First-principles data

Q: What does r²SCAN+rVV10 give for MnSbSe4 [C2/m] (calculated at 600 K)?
A: The phonon frequency at which cumulative κ_lat reaches 50% of the total is 48 cm^-1 and the phonon frequency at which cumulative κ_lat reaches 90% of the total is 98 cm^-1.

Q: What does r²SCAN+rVV10 give for the magnesium cadmium telluride MgCdTe2 [P-4m2] (calculated at 300 K)?
A: The phonon frequency at which cumulative κ_lat reaches 50% of the total is 26 cm^-1 and the phonon frequency at which cumulative κ_lat reaches 90% of the total is 62 cm^-1.

Task: estimate the r²SCAN+rVV10 result for Cd2SeS [I-42d] (calculated at 300 K).
Answer: phonon frequency at which cumulative κ_lat reaches 50% of the total 28 cm^-1 and phonon frequency at which cumulative κ_lat reaches 90% of the total 58 cm^-1

Task: estimate the DFT-r2SCAN result for SrAl2S4 [Cccm] (at 300 K).
Answer: phonon frequency at which cumulative κ_lat reaches 50% of the total 85 cm^-1 and phonon frequency at which cumulative κ_lat reaches 90% of the total 266 cm^-1

Task: estimate the r²SCAN+rVV10 result for the potassium lutetium antimonide K3LuSb2 [Ibam] (calculated at 300 K).
Answer: phonon frequency at which cumulative κ_lat reaches 50% of the total 23 cm^-1 and phonon frequency at which cumulative κ_lat reaches 90% of the total 80 cm^-1

Q: What does r²SCAN+rVV10 give for Ba2TiSe4 [P21/m] (at 600 K)?
A: The phonon frequency at which cumulative κ_lat reaches 50% of the total is 27 cm^-1 and the phonon frequency at which cumulative κ_lat reaches 90% of the total is 104 cm^-1.

Task: estimate the DFT-r2SCAN result for Ba3IrC3N3 [P6_3/m] (calculated at 300 K).
Answer: phonon frequency at which cumulative κ_lat reaches 50% of the total 33 cm^-1 and phonon frequency at which cumulative κ_lat reaches 90% of the total 89 cm^-1

Q: What does DFT-r2SCAN give for TiAs2O7 [C2/c] (calculated at 300 K)?
A: The phonon frequency at which cumulative κ_lat reaches 50% of the total is 65 cm^-1 and the phonon frequency at which cumulative κ_lat reaches 90% of the total is 205 cm^-1.